Simulation summary

crystal, space group, functional, calculated band gap [eV]
ZrPtSn, P63mc, DFT (PBE), 0.0